Simulation summary

short-circuited TiN(111)/Hf0.5Zr0.5O2(001)/TiN(111) capacitor with a polar Pca2_1 film and Ti-terminated electrodes, 8 cation planes thick, ordered alloy, rock-salt TiN strained to fit the film, abrupt single-domain model, polarization counted from cubic fluorite, polarized from bottom to top, with one O vacancy between cation planes 3 and 4 from the bottom, on a site that is threefold in the bulk, one per 79 Å², neutral cell by PBEsol with a finer k-mesh on r²SCAN+rVV10 geometries (remark: not checked against measurements; the film became distorted at an interface) => defect formation energy of the vacancy (chemical potential from O2 at 0 K, no correction applied) 6.32 eV
ferroelectric Pca2_1 HfO2(111) film sandwiched between Ru(0001) electrodes under short-circuit conditions, 6 cation planes thick, hcp Ru strained to fit the film, abrupt single-domain model, polarization counted from cubic fluorite, polarized from bottom to top, with one O vacancy in the outermost layer at the bottom interface, one per 45 Å², neutral cell by RPBE on r²SCAN+rVV10 geometries (remark: not checked against measurements) => defect formation energy of the vacancy (chemical potential from O2 at 0 K, no correction applied) 3.17 eV
ferroelectric Pca2_1 Hf0.5Zr0.5O2(001) film sandwiched between Mo(110) electrodes under short-circuit conditions, 8 cation planes thick, ordered alloy, bcc Mo strained to fit the film, abrupt single-domain model, polarization counted from cubic fluorite, polarized from bottom to top, with one O vacancy between cation planes 3 and 4 from the bottom, on a site that is fourfold in the bulk, one per 79 Å², neutral cell by PBEsol on r²SCAN+rVV10 geometries (remark: not checked against measurements) => defect formation energy of the vacancy (chemical potential from O2 at 0 K, no correction applied) 6.07 eV
ferroelectric Pca2_1 Hf0.5Zr0.5O2(001) film sandwiched between Rh(110) electrodes under short-circuit conditions, 8 cation planes thick, ordered alloy, fcc Rh strained to fit the film, abrupt single-domain model, polarization counted from cubic fluorite, polarized from bottom to top, with one O vacancy in the outermost layer at the bottom interface, one per 79 Å², neutral cell by PBEsol with a finer k-mesh on r²SCAN+rVV10 geometries (remark: not checked against measurements) => defect formation energy of the vacancy (chemical potential from O2 at 0 K, no correction applied) 3.29 eV
polar Pca2_1 Hf0.5Zr0.5O2(001) slab between two RuAl(110) electrodes held at the same potential, 8 cation planes thick, ordered alloy, CsCl-type RuAl strained to fit the film, abrupt single-domain model, polarization counted from cubic fluorite, polarized from bottom to top, with one O vacancy in the outermost layer at the top interface, one per 79 Å², neutral cell by PBEsol with a finer k-mesh on r²SCAN+rVV10 geometries (remark: not checked against measurements) => defect formation energy of the vacancy (chemical potential from O2 at 0 K, no correction applied) 3.62 eV
ferroelectric Pca2_1 Hf0.5Zr0.5O2(001) film sandwiched between Ru(0001) electrodes under short-circuit conditions, 8 cation planes thick, ordered alloy, hcp Ru strained to fit the film, abrupt single-domain model, polarization counted from cubic fluorite, polarized from bottom to top, with one O vacancy in the outermost layer at the bottom interface, one per 79 Å², neutral cell by r²SCAN+rVV10 (remark: not checked against measurements; the electrode is strained by up to 5.9%) => defect formation energy of the vacancy (chemical potential from O2 at 0 K, no correction applied) 3.55 eV, excess Bader electron count due to the defect, summed over the bottom electrode's own atoms 0.81, Bader electron transfer ΔN (defect → top-electrode atoms) 0.06